Task: estimate the DFT-r2SCAN result for LaY2Sc2 intermetallic (P4/mbm).
Answer: electric field gradient V_zz at La 9.45 ×10²¹ V/m², η_Q(La) 0.00, La quadrupolar coupling magnitude 47.1 MHz, maximum lanthanum nuclear quadrupole resonance (NQR) frequency 10.1 MHz, electric field gradient V_zz at Y -2.19 ×10²¹ V/m² and η_Q(Y) 0.08

Q: What does DFT-r2SCAN give for NiRu5Al6 intermetallic (Immm)?
A: The electric field gradient V_zz at Ni is 1.98 ×10²¹ V/m², the η_Q(Ni) is 0.43, the Ni quadrupolar coupling magnitude is 7.75 MHz and the maximum nickel nuclear quadrupole resonance (NQR) frequency is 3.99 MHz.

Q: What does DFT-r2SCAN give for barium silver oxide (BaAg6O4) (Pnna)?
A: The electric field gradient V_zz at Ba is -8.11 ×10²¹ V/m², the η_Q(Ba) is 0.29, the Ba quadrupolar coupling magnitude is 46.3 MHz and the maximum barium nuclear quadrupole resonance (NQR) frequency is 23.5 MHz.

Q: What does DFT-r2SCAN give for yttrium scandium sulfide (YScS) (Pmmn)?
A: The electric field gradient V_zz at Y is -3.24 ×10²¹ V/m², the η_Q(Y) is 0.73, the electric field gradient V_zz at Sc is 0.82 ×10²¹ V/m², the η_Q(Sc) is 0.03, the Sc quadrupolar coupling magnitude is 4.35 MHz and the maximum scandium nuclear quadrupole resonance (NQR) frequency is 0.931 MHz.

Q: What does r2SCAN+U give for Sr2LaMoO6 (P21/c)?
A: The electric field gradient V_zz at Sr is -3.90 ×10²¹ V/m², the η_Q(Sr) is 0.17, the Sr quadrupolar coupling magnitude is 28.8 MHz, the maximum strontium nuclear quadrupole resonance (NQR) frequency is 4.79 MHz, the electric field gradient V_zz at La is 8.84 ×10²¹ V/m² and the η_Q(La) is 0.57.

Task: estimate the DFT-r2SCAN result for LaRuPd2Ga4 intermetallic (R-3m).
Answer: electric field gradient V_zz at La 7.54 ×10²¹ V/m², η_Q(La) 0.00, La quadrupolar coupling magnitude 37.6 MHz, maximum lanthanum nuclear quadrupole resonance (NQR) frequency 8.05 MHz, electric field gradient V_zz at Ru -0.67 ×10²¹ V/m² and η_Q(Ru) 0.00

Task: estimate the DFT-r2SCAN result for Ga2Al2As2O9 (Pbam).
Answer: electric field gradient V_zz at Ga -8.31 ×10²¹ V/m², η_Q(Ga) 0.18, Ga quadrupolar coupling magnitude 34.3 MHz, maximum gallium nuclear quadrupole resonance (NQR) frequency 17.3 MHz, electric field gradient V_zz at Al 1.26 ×10²¹ V/m² and η_Q(Al) 0.46

Task: estimate the DFT-r2SCAN result for EuPdZn (Pnma).
Answer: electric field gradient V_zz at Eu 3.00 ×10²¹ V/m², η_Q(Eu) 0.82, Eu quadrupolar coupling magnitude 65.4 MHz, maximum europium nuclear quadrupole resonance (NQR) frequency 17.8 MHz, electric field gradient V_zz at Pd 6.46 ×10²¹ V/m² and η_Q(Pd) 0.60